Calculated properties

evGW0 from r²SCAN gives orthorhombic AlNbCl$_{8}$ (No. 63) a lowest direct quasiparticle bandgap at the evGW₀ level of 5.24 eV.